| compound | space group | system | functional | remark | substitution energy [eV] |
|---|---|---|---|---|---|
| cubic Ca₃MgN | Pm3̄m | substitutional iron on the magnesium site, 1 out of 8 | DFT-r2SCAN | doubtful: the cells may be in different spin or electronic states, so their differences needn't come from the stated change | 1.26 |